Crystal & Space group & Case & Method & Result & experiment \\
\hline
Pd2TeSe3 & P1 & - & r2SCAN & cell volume per atom 24.6 Å³ per atom & - \\
orthorhombic Cu₂GeSe₃ & - & - & HSE06 & theoretical lowest direct bandgap 0.11 eV & band gap 0.8 eV (thermal gap) \\
TaVO5 & P4/nmm & - & r2SCAN & shear elastic modulus 58 GPa; Young's modulus E 151 GPa & - \\
PCl₅ & P4̄3m & compare: elements & PBE & PBE band gap 2.21 eV & - \\